Computed values

Compound; Method; Segregation energy per defect [eV]; Grain boundary energy [J/m²]; Volume expansion per unit boundary area [Å]
2-fold supercell of the Σ7(123) GB in Mo with S_Mo at the tight site; r2SCAN meta-GGA; -2.17; 1.09; 0.541